Simulation summary

KHfS2F [P2_1/m] by r2SCAN → nearest neighbours (Hf–F) 1.98 Å, nearest neighbours (Hf–S) 2.50 Å, nearest neighbours (K–F) 2.60 Å
SrTeSe2 [Pm], sulfur at the selenium position (S_Se), 2c position, (x, y, z) = (0.51, 0.25, 0.14), growth chemical potentials minimizing the defect's E_form by r2SCAN+rVV10 with HSE06 band edges → formation energy with Fermi level in mid gap 0.13 eV